Compound	Case	Functional	Remark	Result
Ge(100)-p(2×2) + 12.5 S/nm², adsorbed on the bare buckled-dimer surface	A = 1.28 nm² per surface cell	r2SCAN+rVV10	a rebuilt layer, which a real surface needn't reach	mean Bader charge before the modification (surface Ge bonded to 1 S of the added atoms) -0.04 e; mean Bader charge after the modification (surface Ge bonded to 1 S of the added atoms) 0.39 e; mean length of the intact back bonds to Ge before the modification (surface Ge bonded to 1 S of the added atoms) 2.498 Å; mean length of the intact back bonds to Ge after the modification (surface Ge bonded to 1 S of the added atoms) 2.471 Å
F-covered GaAs(110) at a coverage of 5.9 F atoms/nm², starting from the clean surface	A = 1.35 nm² per surface cell	r2SCAN+rVV10	a rebuilt layer, which a real surface needn't reach	mean Bader charge before the modification (surface Ga bonded to 1 F of the added atoms) 0.70 e; mean Bader charge after the modification (surface Ga bonded to 1 F of the added atoms) 1.01 e; mean length of the intact back bonds to As before the modification (surface Ga bonded to 1 F of the added atoms) 2.438 Å; mean length of the intact back bonds to As after the modification (surface Ga bonded to 1 F of the added atoms) 2.454 Å